Calculated properties

| compound | system | functional | remark | result |
|---|---|---|---|---|
| the reaction RuF5* + H* → RuF4* + HF* on Ru/Si-terminated CsCl-type RuSi(110) precovered with 10.3 H per nm² | 0.97 nm² cell | rev-vdW-DF2 | this method missed its lab check on clean surfaces' barriers; the layer rearranges into a higher form than its reference, and a lower one may exist; it may split as it lands; an adsorbed state may be short-lived; the barrier may be far too high, as the path may not begin at the reactant's lowest pose; the surface itself rearranges; a lower path, on which other bonds change too, may exist | activation barrier from the separately adsorbed reactants 2.40 eV |
| reaction H2* + Cl* → HCl* + H* on Ir(111) precovered with 7.8 Cl per nm² | A = 1.03 nm² | r2SCAN+rVV10//rev-vdW-DF2 | the same calculation in rev-vdW-DF2 missed its lab check on clean surfaces' barriers; the layer rearranges into a higher form than its reference, and a lower one may exist; the search may have missed a lower arrangement of the layer | activation barrier from the separately adsorbed reactants 0.44 eV; reverse activation barrier from the separately adsorbed products 0.45 eV |
| reaction CuH* + H* → Cu* + H2* on Al/Cu-terminated η2-CuAl(001) (axes b < c < a) | - | rev-vdW-DF2 | this method missed its lab check; the saddle is only one stage's, and another may be higher; a lower minimum lies just before the saddle; DFT didn't follow the whole path; the top lies below the separated reactants or products | activation barrier from the separately adsorbed reactants 0.88 eV |
| hydrogen abstraction from NH3* by hfac* yielding NH2* and Hhfac* on the (100) face of rhodium | Hhfac: hexafluoroacetylacetone (enol), hfac: hexafluoroacetylacetonate | rev-vdW-DF2 | this method missed its lab check; a lower minimum lies just before the saddle | activation barrier from the separately adsorbed reactants 0.71 eV |
| reaction WOF4* + Si* → WOF3* + SiF* on Si-terminated tetragonal WSi2(112) precovered with 12.9 O per nm² | A = 1.24 nm² | r2SCAN+rVV10//rev-vdW-DF2 | the same calculation in rev-vdW-DF2 missed its lab check on clean surfaces' barriers; the surface itself rearranges; it may split as it lands; the layer rearranges into a higher form than its reference, and a lower one may exist; the barrier may be too high, as the path starts above the reactants' lowest state; may include a further rebuilding of the surface | activation barrier from the separately adsorbed reactants 2.76 eV |
| surface reaction Ni(CH2CHCH2)(ads) + O(ads) → Ni(ads) + CH2CHCH2O(ads) on Ni(111) | - | RPBE//rev-vdW-DF2 | only an estimate, as no saddle converged | activation barrier from the separately adsorbed reactants 1.97 eV |
| surface step MoO2Br2* + H* → MoO2Br* + HBr* on the Si-terminated (112) surface of tetragonal MoSi2 with 7.3 pre-adsorbed H per nm² | A = 1.24 nm² | optB88-vdW//rev-vdW-DF2 | the same calculation in rev-vdW-DF2 missed its lab check on clean surfaces' barriers; the surface itself rearranges; the layer rearranges into a higher form than its reference, and a lower one may exist | activation barrier from the separately adsorbed reactants 1.36 eV |
| the reaction WBr5* + B* → WBr4* + BBr* on W(110) | - | r2SCAN+rVV10//rev-vdW-DF2 | the same calculation in rev-vdW-DF2 missed its lab check; close to its periodic image, so may depend on the cell's size; the path's real top is probably higher; only an estimate, as no saddle converged; further bonds break past the saddle | activation barrier from the separately adsorbed reactants 0.53 eV |
| the reaction NH3* + F* → NH2* + HF* on Al-terminated NiAl(100) | - | r2SCAN+rVV10//rev-vdW-DF2 | the same calculation in rev-vdW-DF2 missed its lab check; a lower minimum lies just before the saddle; a reactant or product has no intact minimum | activation barrier from the separately adsorbed reactants 1.90 eV |
| reaction Zr(N(CH3)2)3(Cp)* + H* → Zr(N(CH3)2)2(Cp)* + HN(CH3)2* on Si-terminated ZrSi2(021) (axes c < a < b) | - | optB88-vdW//rev-vdW-DF2 | the same calculation in rev-vdW-DF2 missed its lab check; the saddle is only one stage's, and another may be higher; DFT didn't follow the whole path | activation barrier from the separately adsorbed reactants 1.28 eV |
| elementary step TiCl4(ads) + H(ads) → TiCl3(ads) + HCl(ads) on C54-TiSi2(111) (Si termination) precovered with 17.6 H nm⁻² | A = 1.36 nm² | optB88-vdW//rev-vdW-DF2 | the same calculation in rev-vdW-DF2 missed its lab check on clean surfaces' barriers; the surface itself rearranges; the layer has a lower arrangement that the search missed; the barrier may be too high, as the path starts above the reactants' lowest state; the layer rearranges into a higher form than its reference, and a lower one may exist; the search may have missed a lower arrangement of the layer; may include a further rebuilding of the surface | activation barrier from the separately adsorbed reactants 2.00 eV |
| reaction Ni(dmap)2* + H* → Ni(dmap)* + Hdmap* on Ni/Si-terminated NiSi(111) precovered with 2.6 H per nm² | 1.54 nm² cell, Hdmap: 1-dimethylamino-2-propanol, dmap: 1-dimethylamino-2-propoxide | r2SCAN+rVV10//rev-vdW-DF2 | the same calculation in rev-vdW-DF2 missed its lab check on clean surfaces' barriers; the layer rearranges into a higher form than its reference, and a lower one may exist; the barrier may be far too high, as the path may not begin at the reactant's lowest pose; the barrier may be too low, as DFT didn't follow the whole path | activation barrier from the separately adsorbed reactants 2.61 eV |
| reaction H2O* + F* → HF* + OH* on Al/Cu-terminated θ-CuAl2(101) | - | optB88-vdW//rev-vdW-DF2 | the same calculation in rev-vdW-DF2 missed its lab check; a lower minimum lies just before the saddle | activation barrier from the separately adsorbed reactants 0.70 eV |
| the reaction Ti(N(CH3)2)Cp(NH)* + H* → TiCp(NH)* + HN(CH3)2* on N/Ti-terminated TiN(100) | - | optB88-vdW//rev-vdW-DF2 | the same calculation in rev-vdW-DF2 missed its lab check; the saddle is only one stage's, and another may be higher; DFT didn't follow the whole path | activation barrier from the separately adsorbed reactants 1.60 eV |
| reaction Ru(CH2CHCH2)2(cod)* + O* → Ru(CH2CHCH2)(CH2CCH2)(cod)* + OH* on Ru(0001) precovered with 7.5 O per nm² | 1.59 nm² cell, cod: 1,5-cyclooctadiene | r2SCAN+rVV10//rev-vdW-DF2 | the same calculation in rev-vdW-DF2 missed its lab check on clean surfaces' barriers | activation barrier from the separately adsorbed reactants 1.70 eV |
| BH3* + I* → BH2* + HI* over Mo(110) at an I precoverage of 6.2 per nm² | A = 1.12 nm² | optB88-vdW//rev-vdW-DF2 | the same calculation in rev-vdW-DF2 missed its lab check on clean surfaces' barriers; the barrier may be too high, as the path starts above the reactants' lowest state | activation barrier from the separately adsorbed reactants 2.13 eV; reverse activation barrier from the separately adsorbed products 0.35 eV |